DFT results

Crystal	Case	Theory	Remark	Shortest Zn-Zn distance in the cluster [Å]	Nearest-neighbour distance to surface O [Å]	Total Bader charge of the cluster [e]	Cluster-projected net spin moment, Hirshfeld scheme [μB]	Cluster–support adhesion energy, E$_{adh}$ (gas-phase cluster fixed in the adsorbed geometry as reference, positive for binding) [eV]
a 6-atom Zn cluster on α-cristobalite SiO2(101) with 2.4 OSiMe3 and 2.4 OH per nm²	lowest heaped or upright form	r²SCAN+rVV10	may include a change of the surface itself; an atom lies within the surface	2.58	2.61	0.17	0.0	0.80